MnFe3Ni4 in I4/mmm, +1.5% uniaxial strain along [001], other dimensions held by DFT-PBE => density of states within about 0.2 eV of the Fermi level 0.921 states/eV per atom, spin polarisation near the Fermi level -32.46 %, largest spin moment on one atom 3.043 μB, energy relative to the unstrained cell 2.035 meV/atom, uniaxial stress, positive in tension 3.925 GPa
C in Fd-3m by DFT (LDA) => bulk modulus 463 GPa; vs experiment: bulk modulus 443 GPa (diamond, polycrystal, CVD diamond)
cubic AlCu in No. 227 by PBE+D3(BJ) (remark: doubtful) => density of states within about 0.4 eV of the Fermi level 0.339 states/eV per atom
cubic Au₂NiAg in No. 216 by optB88-vdW => theoretical band gap 0.00 eV
tetragonal Cu₂TlSe₂ in No. 139 by LDA (VWN) => density of states within about 0.2 eV of the Fermi level 0.450 states/eV per atom
CuGeO₂, 2D sheet, in the unit cell of CuSnO₂ by DFT (LDA) (remark: doubtful) => density of states within about 0.2 eV of the Fermi level 0.229 states/eV per atom
CrPS₄, 2D sheet by hybrid DFT (HSE06) => largest spin moment on one atom 2.971 μB
rhombohedral RuCoNi₂ in No. 166 by PBE+D2 => theoretical band gap 0.00 eV
RbYS2 in R-3m, -2% biaxial strain in the (11-20) plane by DFT-PBE => strain normal to the (11-20) plane 1.175 %
trigonal Ga₂AlAs₃ in No. 156 by GLLB-SC => theoretical band gap 1.42 eV
tetragonal YAgOS in No. 119 by DFT (r2SCAN) => theoretical band gap 0.39 eV
Pb5Se3Te2 in C2/m, -2.4% biaxial strain in the (0001) plane, other dimensions held by r2SCAN0 => theoretical smallest direct gap 1.496 eV
cubic Co in No. 225, spin-polarized, FM by MS2 => magnetic moment 1.72 μB per atom; vs experiment: Co (fcc, Fm-3m): saturation moment per atom 1.751 μB (extrapolated from measurements above the hcp-fcc transformation)
orthorhombic Ni₂GeSi in No. 25 by MS2 => density of states within about 0.2 eV of the Fermi level 0.288 states/eV per atom, mean Fermi velocity 6.141 10⁵ m/s
BaAl2SnO6 in P4/mmm by DFT (r2SCAN) (remark: doubtful: it includes the strain energy of another functional's geometry) => formation energy -2.47 eV per atom
MgCd2SSe2 in P-3m1 by DFT-PBE => elastic Debye temperature 290.2 K